Calculated properties

LiC2N3 (Cmcm) by PET-MAD-S 1.6+D3(BJ) (machine-learned potential) -> lowest zone-centre optic mode frequency (negative when imaginary) 54.35 cm^-1
hexagonal K1 Na1 Rb1 Sb1 (P6$_3$mc) by PBEsol -> lowest zone-centre optic mode frequency (negative when imaginary) 37.08 cm^-1
orthorhombic N1 Sc3 Zn1 (Cmcm) by MACE-MPA-0 (machine-learned potential) -> lowest zone-centre optic mode frequency (negative when imaginary) 92.06 cm^-1
tetragonal Mg1 Mn2 Ti1 (P4/mmm) by MACE-MPA-0 (machine-learned potential) -> lowest zone-centre optic mode frequency (negative when imaginary) 95.54 cm^-1
monoclinic C$_6$H$_8$N$_2$ (P2$_1$/c) by PET-MAD-S 1.6+D3(BJ) (machine-learned potential) -> lowest zone-centre optic mode frequency (negative when imaginary) 71.45 cm^-1
TlSiP (R3m) by PBEsol -> lowest zone-centre optic mode frequency (negative when imaginary) 29.27 cm^-1
monoclinic Al1 As1 P1 Sb1 (Cm) by MACE-MPA-0 (machine-learned potential) -> lowest zone-centre optic mode frequency (negative when imaginary) 47.54 cm^-1
monoclinic Bi2 Ga1 I1 S4 (C2/m) by PET-MAD-S 1.6 (machine-learned potential) -> lowest zone-centre optic mode frequency (negative when imaginary) -65.30 cm^-1